Calculated properties

With GGA-PBEsol, we obtain for B20 RuGe in P213 (+1.5% biaxial strain in the (001) plane, other dimensions held) a lowest zone-center optical phonon frequency (negative if imaginary) of 113.0 cm-1.